Calculated properties

Compound	Symmetry	Theory	Remark	Bulk modulus K [GPa]
Al3BP4	Cm	r2SCAN meta-GGA	-	101
LiCu2SbS4	Pc	PET-OMAD-S (machine-learned potential)	-	54
ScHfIr2	I4/mmm	PET-OMAD-S (machine-learned potential)	-	187
La2Ir2Ga3	C2/m	r2SCAN meta-GGA	-	108
Hf3TiNi4Ga2Bi2	C2	SevenNet-l3i5 (machine-learned potential)	-	122
Y6AsPSb4	Cmmm	GGA-PBEsol	-	71
In4GaP3As2	Imm2	PET-OMAD-S (machine-learned potential)	-	62
CoAu2CuSn4	P3m1	GGA-PBEsol	-	104
Ga2TeSe4	C2/m	rVV10	-	23
Sc8Rh4Co2NiPd	P2/m	PET-OMat-S (machine-learned potential)	-	120
Ba2CoVO6	Fm-3m	GGA-PBEsol	doubtful: the run may have ended in a false, metastable or unconverged electronic or spin state	87
CoNi2Al2	I4/mmm	MACE-MPA-0 (machine-learned potential)	-	165